FrAuI2Cl (I4/mmm), (100) surface, 16.2 Å film
functional: PBEsol
specific surface energy: 0.1 J/m²